When the niobium molybdenum silicide NbMo₄Si [Amm2] (uniaxially strained by -1% along [001]) is calculated with DFT-PBEsol, the lowest ω_opt(Γ) (< 0 if imaginary) is 104.2 cm-1.
We ran DFT (r2SCAN) on Au₂SbAsS₄ [P1] ((010)-plane biaxial strain: -3%) and found that its static k value is 21.0.
We ran DFT (r2SCAN) on Sr₂SeTe [R3̄m] and found that its B0 is 39 GPa.
When the Pt-Al compound Pt₅Al₃ [Cmmm] is calculated with MN12-SX, the DOS near EF (about ±0.2 eV) is 0.233 states/eV per atom.
We ran DFT (r2SCAN) on the Mg-Y-Au-Ga compound MgYAuGa [F4̄3m] and found that its volume per atom is 20.4 Å^3/atom.
When SiGe₃ [I4̄2d] is calculated with DFT (r2SCAN), the theoretical energy gap is 0.77 eV.
We ran SevenNet-l3i5 (machine-learned potential) on the silver copper aluminum telluride AgCuAlTe₃ [P1] and found that its Debye characteristic temperature from elastic data is 164.4 K.
When In2Ga3AsP4 [R3m] is calculated with PBE0, the theoretical minimum direct band gap is 1.700 eV.
We ran r2SCAN+D4 on Zn2AlIn3O8 [R-3m] and found that its maximum zone-centre phonon frequency ω_max of the modelled cell is 641.8 cm-1 and its energy of mixing ΔE_mix (reference states: ZnAl₂O₄ and ZnIn₂O₄, both in space group Fd3̄m) is 54.09 meV/atom.
When Sc₃Te₂Se [P3̄m1] (uniaxially strained by -1.5% along [0001]) is calculated with hybrid DFT (HSE06), the theoretical energy gap is 0.00 eV.
When the hafnium zirconium molybdenum silicide HfZrMo₂Si₂ [Cm] is calculated with rMS-RPBEl, the DOS near EF (about ±0.2 eV) is 0.562 states/eV per atom.
When V8Pd [I4/mmm] is calculated with SG4, the volume per atom is 13.2 Å^3/atom.
When InGa5Sb6 [R3] (-2% biaxial strain in the (0001) plane) is calculated with r2SCAN0, the theoretical energy gap is 1.50 eV.
When GaAlB₂N₄ [Pm] ((010)-plane biaxial strain: -3%) is calculated with DFT-PBEsol, the strain energy Es is 32.33 meV/atom and the average in-plane stress (tensile positive) is -21.50 GPa.
When the strontium zirconium lead oxide Sr₂ZrPbO₆ [Pm] is calculated with DFT (LDA) (remark: doubtful: it includes the strain energy of another functional's geometry), the formation enthalpy is -2.75 eV atom⁻¹.
We ran DFT-PBEsol on Rb2KTcO4 [I-4] (at 10 GPa) (remark: doubtful) and found that its static k value is 6.9.
We ran evGW@r2SCAN on ScAl₂CNO [R3̄m] and found that its theoretical minimum direct band gap is 2.916 eV.
We ran hybrid DFT (HSE06) on the indium aluminum antimonide In₂Al₃Sb₅ [R3m] and found that its volume per atom is 31.5 Å^3/atom.
We ran DFT-PBEsol on the sodium lithium strontium oxide Na₃LiSr₂O₄ [Cm] and found that its volume per atom is 14.5 Å^3/atom.
When WPt₂Se₄Te₂ [C2/m] is calculated with rVV10, the crystal density is 8.702 g/cm3, the mean NN distance is 2.610 Å, the cell parameter a is 6.869 Å, the unit-cell edge length b is 11.38 Å, the lattice parameter c is 5.594 Å and the lattice angle β of the conventional cell is 92.53 °.
We ran SCAN on Rh₆AsP₃ [Fmm2] (remark: doubtful: it includes the strain energy of another functional's geometry) and found that its formation enthalpy is -0.69 eV atom⁻¹.
When the Sc-Ru-Ga compound Sc₂Ru₃Ga [Cmmm] is calculated with DFT (r2SCAN), the DOS near EF (about ±0.2 eV) is 0.832 states/eV per atom, the direction-averaged ωp is 5.172 eV and the mean ρ0 × λ over crystal directions is 9.292 10⁻¹⁶ Ω m².
We ran DFT (r2SCAN) on GaAl2N3 [P4/nmm] (at 10 GPa) and found that its volume per atom is 8.3 Å^3/atom.
We ran SevenNet-l3i5 (machine-learned potential) on KOsF6 [R-3m] and found that its formation enthalpy is -2.19 eV atom⁻¹.
When MgZn₃Ge₄O₁₂ [C2] is calculated with DFT (LDA) (remark: doubtful: it includes the strain energy of another functional's geometry), the formation enthalpy is -1.98 eV atom⁻¹.
When Ti6InBi [Pm-3] is calculated with DFT-PBEsol, the formation enthalpy is -0.18 eV atom⁻¹.
When GdHAt₂ [P6₃/mmc] (using the LuHAt₂ cell parameters) is calculated with rVV10, the maximum site-projected spin moment is 6.797 μB.
We ran r2SCAN+rVV10 on the Ca-Co-Au compound Ca₂Co₃Au [R3̄m] ((101̄0)-plane biaxial strain: -1%) and found that its DOS near EF (about ±0.2 eV) is 0.611 states/eV per atom, its spin polarization near EF is -60.08 % and its maximum site-projected spin moment is 1.676 μB.
When the tin lead sulfide SnPbS₂ [Pm] is calculated with r2SCAN+rVV10, the crystal density is 6.477 g/cm3, the mean NN distance is 2.644 Å, the cell parameter a is 4.227 Å, the unit-cell edge length b is 4.095 Å, the lattice parameter c is 6.018 Å and the lattice angle β of the conventional cell is 106.3 °. Experimentally, SnPbS2 (teallite, Pnma) has a density of 6.48 g/cm³ (from X-ray cell).
We ran RS-DDH on Cs₂KZrOH₅ [I4mm] and found that its theoretical minimum direct band gap is 5.172 eV.
When the Mg-Au-Ag compound Mg₃Au₂Ag [P4/mmm] is calculated with DFT (r2SCAN), the room-temperature resistivity is 6.2 μΩ·cm.
When the Nb-Ru-Ir-Co compound NbRuIrCo [Pmmm] ((001)-plane biaxial strain: +1.6%) is calculated with DFT (r2SCAN), the maximum distance from Nb to its first-shell neighbors is 2.714 Å and the strain perpendicular to the (001) plane is -1.450 %.